First-principles data

tetragonal Si5C3Ge2 in I-4m2, tetragonal, +2.4% [001] uniaxial strain / PBEsol / density of states within about 0.2 eV of the Fermi energy: 0.235 states/eV per atom / applied uniaxial stress (σ > 0 for tension): 3.922 GPa
tetragonal YLuAl2O6 in I-42m, tetragonal / r2SCAN / formation energy per atom: -3.56 eV per atom
Mo2SSe3, sheet, -1.5% biaxial strain in its plane / PBE (remark: doubtful) / VBM depth below vacuum: 5.59 eV
trigonal CoNi5O6 in P-3m1, trigonal / PBEsol / density of states within about 0.4 eV of the Fermi energy: 0.310 states/eV per atom / spin polarization ratio near the Fermi energy: -57.81 % / maximum local spin moment: 2.330 μB